Computed values

1. SrPd2O6 [P-31m]: LDA E_f -1.12 eV per atom
2. triclinic Ba8Cd3Cu3Zn2 [P1]: r2SCAN+D3(BJ)-ATM E_f -0.12 eV per atom
3. hexagonal Mn3Sn [P6_3/mmc]: LDA E_f 0.18 eV per atom
4. RhNi4 [I4/mmm]: vdW-DF-C09 (remark: doubtful: it includes the strain energy of another functional's geometry) E_f 0.05 eV per atom
5. C15 TiCo2: PBEsol E_f -0.35 eV per atom
6. cubic HfCu4Cd [F-43m]: r2SCAN-L E_f -0.13 eV per atom
7. Nb2ReS4Se2 [P3m1]: rVV10 E_f -0.80 eV per atom
8. trigonal Nb3Co8Pt [P3m1]: r²SCAN E_f -0.17 eV per atom
9. Ba2HfSe4 [P21/m]: PBEsol E_f -1.71 eV per atom
10. rhombohedral ordered Sn0.4Ge0.6Se0.6Te0.4 [R-3m]: HSE06 (remark: doubtful: it includes the strain energy of another functional's geometry) E_f -0.19 eV per atom
11. tetragonal Hf4NiSb [P4/mcc]: SevenNet-0 (machine-learned potential) E_f -0.40 eV per atom
12. tetragonal MnPd5Sb [P4/mmm]: PBEsol E_f -0.31 eV per atom
13. hexagonal MnCo7 [P-6m2]: TM (remark: doubtful: it includes the strain energy of another functional's geometry) E_f 0.09 eV per atom
14. triclinic Ti3Au3Zn3Al2Ga [P-1], P-1-type order, 44% pairs of dissimilar atoms: r²SCAN E_f -0.40 eV per atom
15. cubic Sc2Hf2O7 [Fd-3m]: r²SCAN (remark: doubtful) E_f -3.70 eV per atom
16. CaY2Au2AgIn3 [Cm]: PET-MAD-S 1.6 (machine-learned potential) E_f -0.74 eV per atom
17. orthorhombic BaCaSnO4 [Cmc2_1]: r²SCAN E_f -2.61 eV per atom
18. tetragonal SrCoHgGa2 [P4/mmm]: HSE06 (remark: doubtful: it includes the strain energy of another functional's geometry) E_f -0.17 eV per atom
19. rhombohedral InGa3Al3Sb7 [R3m]: r2SCAN+D3(BJ)-ATM+SOC (remark: doubtful: it includes the strain energy of another functional's geometry) E_f -0.21 eV per atom
20. W2CoPtNi2 [P4mm]: LDA E_f -0.02 eV per atom
21. tetragonal SrCu4P3 [P4/mmm]: optB86b-vdW (remark: doubtful: it includes the strain energy of another functional's geometry) E_f -0.41 eV per atom
22. tetragonal W3ReO12 [I4mm]: LDA E_f -2.38 eV per atom
23. monoclinic Pt4Ni5 [C2/m], magnetic ordering: ferromagnetic: PBEsol E_f -0.06 eV per atom
24. monoclinic ordered AlSb0.6As0.4 [C2]: HSE06 E_f -0.41 eV per atom
25. hexagonal Zr6PtAl2 [P-62m]: MACE-MPA-0 (machine-learned potential) E_f -0.49 eV per atom
26. orthorhombic ordered PbS0.25Se0.5Te0.25 [Imma], Imma-type order, 46% pairs of dissimilar atoms: WC (remark: doubtful: it includes the strain energy of another functional's geometry) E_f -0.52 eV per atom
27. tetragonal Ba2Pt4Sn3Bi [P-4m2]: LDA E_f -0.78 eV per atom
28. monoclinic Nb3CoBi [P2_1/m]: PET-OMat-S (machine-learned potential) E_f 0.08 eV per atom
29. rhombohedral Ni2CuIn4 [R-3m]: LDA (remark: doubtful: it includes the strain energy of another functional's geometry) E_f -0.06 eV per atom
30. orthorhombic Mn3C4 [Immm]: PBEsol E_f 0.56 eV per atom
31. tetragonal RuTiTaO6 [P4_2nm]: r²SCAN E_f -2.60 eV per atom
32. Na2CaBr4 [I4/mmm]: r²SCAN E_f -1.96 eV per atom